DFT-PBEsol run on ZrSnHf4O12 [I222] finished: ΔE_mix vs. C222 ZrHf₂O₆ and C222 SnHf₂O₆ = -0.153 meV atom⁻¹